DFT results

Crystal	Space group	Case	Method	Remark	Highest zone-center phonon frequency [cm-1]
Mg₂Ni	I4/mcm, No. 140	-	PBEsol	without LO-TO splitting	290
Hg₂PbTe₄Zn	I-4, No. 82	-	PBEsol	without LO-TO splitting	165
Ni₅Rh₃	I-4m2, No. 119	-	MACE-MPA-0 (machine-learned potential)	without LO-TO splitting	223
C18H16S2	P21/c	at 1.5 GPa	rVV10	without LO-TO splitting	3136
CTe₂	Pnma, No. 62	-	HSE06+D3	without LO-TO splitting	1138
AsB₈P₃Sb₄	C2, No. 5	-	PET-OMAD-S (machine-learned potential)	without LO-TO splitting	731
AlAs₂Sb	P3m1, No. 156	-	MACE-MPA-0 (machine-learned potential)	without LO-TO splitting	352
SbTeU	I4/mmm, No. 139	-	r2SCAN	doubtful; without LO-TO splitting	130
ordered Cd₀.₇₅Zn₀.₂₅Se₀.₅Te₀.₅	R3m, No. 160	-	LDA	without LO-TO splitting	212
C₄H₆N₂Te₃	P2₁/c, No. 14	-	rVV10	without LO-TO splitting	3096
CaHfO₅Si	C2/c, No. 15	-	MACE-MPA-0 (machine-learned potential)	without LO-TO splitting	946
CoIr₂MoSi₃V₂	Amm2, No. 38	-	MACE-MPA-0 (machine-learned potential)	without LO-TO splitting	431
C₆H₈O₂	C2/c, No. 15	-	PET-OMat-S+D3(BJ) (machine-learned potential)	without LO-TO splitting	3110
Cs₂F₆Sn	Fm-3m, No. 225	-	SevenNet-l3i5 (machine-learned potential)	without LO-TO splitting	514
CoGa₂Hf	Cmcm, No. 63	-	PET-OMat-S (machine-learned potential)	without LO-TO splitting	252
HfInPd₂	P4/mmm, No. 123	+1.6% biaxial strain in the (001) plane	r2SCAN	without LO-TO splitting	167
Hf8Cr	I4/mmm	-	PET-OMat-S (machine-learned potential)	without LO-TO splitting	180
Al₄CoHf₂	Cm, No. 8	-	PET-OMat-S (machine-learned potential)	without LO-TO splitting	316
Nb₂Sn	P6₃/mmc, No. 194	-	MACE-MPA-0 (machine-learned potential)	without LO-TO splitting	227
BeHg₂Te₄Zn	R3m, No. 160	-	PET-MAD-S 1.6 (machine-learned potential)	without LO-TO splitting	459
AlB2NSb2	P3m1	-	PBEsol	without LO-TO splitting	830
F₆TlV	R-3, No. 148	-	SevenNet-0 (machine-learned potential)	doubtful: it relaxed to a cell whose proportions differ from the given one's by over 8%; without LO-TO splitting	567
Al₄CoPt₂	C2/m, No. 12	-	SevenNet-0 (machine-learned potential)	without LO-TO splitting	334
Mn₃Se₆V	R-3, No. 148	-	SevenNet-0 (machine-learned potential)	without LO-TO splitting	196